First-principles data

With r2SCAN, we obtain for LaNi2RhGa4 (R-3m) a mean Bader basin volume (La) of 23.9 Å³, a mean Bader basin volume (Ni) of 14.6 Å³, a mean Bader basin volume (Rh) of 16.3 Å³ and a mean Bader basin volume (Ga) of 15.9 Å³.